First-principles data

The reaction As-As + HCl → As-Cl + H-As of one molecule with one As-As bond in amorphous phase of As2Se3 (d(As–As) = 2.5 Å for a single typical bond, attacked As: 2 Se, 1 As, leaving As: 2 Se, 1 As, at 89/101° to the bond) was studied in r²SCAN on r²SCAN+rVV10 geometries (remark: not checked against measurements; a learned potential made the glass), where its energy of the molecule beside the bond before it reacts (relative to the free gas and the empty glass) equals 0.48 eV.
Within HSE06 ΔSCF on r²SCAN geometries, an O atom (of a hydroxyl; neighbours Ga at 1.88 Å (which has 5 O), Ga at 1.98 Å (5 O); H at 0.969 Å; 0.97 Å from the defect) at interstitial H (charge -1; as a hydroxyl; nearest metals Ga at 2.3 Å, Ga at 2.3 Å, Zn at 2.8 Å, Zn at 3.0 Å and In at 3.0 Å) in amorphous oxide with a metal composition of In:Ga:Zn = 1:2:1 (remark: a learned potential made the glass; metals trap two of the electrons, and in HSE06 such forms are almost never as stable as charge +1; includes a lasting rearrangement of the glass; without the cell's charged background, about 0.2 eV higher per unit of positive charge) is found to have a core-level O 1s binding-energy shift (relative to its element's mean in the defect-free film) of 0.67 eV.
Mn on Ti's site in anatase TiO2 (I41/amd) (net spin 4 μB at charge -1 and 5 μB at charge -2) was studied in HSE06 (remark: such energies were too low in their lab check), where its vertical photoionization energy (electron release from charge -2) equals 1.80 eV.
Within LAK on r²SCAN geometries, an O atom (bonded to 3 In at 2.14 to 2.18 Å) in amorphous In-Zn oxide (In:Zn = 2:1) (defect-free, quenched sample 7) (remark: such values missed their lab check; a learned potential made the glass) is found to have a quadrupole coupling C_Q of ¹⁷O of 3.95 MHz.
The reaction N2H4(g) → N2H3* + H* (dissociative adsorption; N2H3 goes to the In atom and H to the N atom) at two top atoms that face each other across a trough (bare In and bare N) on InN(10-10) clean surface (lateral cell area of 1.61 nm²) was studied in RPBE//r²SCAN+rVV10 (remark: not checked against measurements), where its adsorption energy before reaction (negative if bound) equals -1.03 eV and its reaction energy (from the separated reactants to the product) equals -1.55 eV.
the vapor-phase ligand metathesis of Nb(CH3)3Cl2 with BH3 giving NbH(CH3)2Cl2 and BH2CH3 was studied in PW6B95-D3(BJ)//ωB97X-D3(BJ) (remark: not checked against measurements; part of the path wasn't followed, so the barrier may be higher), where its transition-state enthalpy at 298 K (relative to the separated reactants, singlet path) equals 16.0 kJ/mol.
Within HSE06 on r²SCAN+rVV10 geometries, the 180-degree domain wall lying in (010) in ferroelectric Pca21 Hf0.5Zr0.5O2 (with the tetragonal pattern kept and the polar layers shifted by half a cell, cations ordered in planes that alternate along a) (remark: not checked against measurements) is found to have a wall energy of 301.6 mJ/m² and a barrier for the whole wall to move one step (with oxygen staying in its cation tetrahedron) of 81.2 mJ/m².
SiH3 adsorbed on Si-terminated NiSi2(111) precovered with 15.6 Ni per nm² (lateral cell area: 1.15 nm²) was studied in RPBE//rev-vdW-DF2 (remark: the same calculation in rev-vdW-DF2 missed its lab check on clean surfaces), where its formation energy (against SiH4(g) and H2(g)) equals -1.17 eV and its change in adsorption energy from the clean surface (positive if weaker) equals -0.88 eV.
Ru (ruthenium metal) (P63/mmc, No. 194) (fully relaxed (10-11)[-12-10] shear deformation) was studied in r²SCAN, where its strain normal to the plane (at 1.4% shear strain) equals 0.0 %, its strain normal to the plane (at 3.5% shear strain) equals 0.1 %, its strain normal to the plane (at 7% shear strain) equals 0.4 % and its strain normal to the plane (at 10.5% shear strain) equals 0.8 %.
the reaction AlH(CH3)2* → AlH(CH3)* + CH3* on Al-terminated Al3Ti(110) precovered with 15.0 F per nm² (1.4 nm² cell) was studied in r²SCAN+rVV10//rev-vdW-DF2 (remark: this method puts whole depositions too far uphill; the surface itself rearranges; an adsorbed state may be short-lived; the layer rearranges into a lower form than its reference; the layer has a lower arrangement that the search missed; may include a further rebuilding of the surface), where its reaction energy (each species adsorbed separately) equals -1.33 eV.
One impact of a neutral 25 eV Kr atom on Si(100)-(2×1), with one H on each dimer atom (incident along the normal, aimed at a point 0.1 Å from the highest Si atom, on a line that passes 0.58 Å from H 1.4 Å above the top and 0.10 Å from Si at the top, slab at 0 K) was studied in RPBE on r²SCAN geometries (remark: not checked against measurements; not converged with the k-mesh; one trajectory, not a mean), where its lasting energy change (of the relaxed slab and whatever left it, at rest, over the untouched slab and the free projectile) equals 7.54 eV.
Within PBEsol, a 6-atom Pd cluster on Pt(111) (unreacted with the surface) (remark: the same calculation in r2SCAN+rVV10 missed its lab check) is found to have an energy of the heaped or upright form less the flat-lying form of 0.84 eV.